Q: What does r²SCAN give for Ra3LaMn2O8 (space group Amm2)?
A: The bulk modulus B$_0$ is 92 GPa.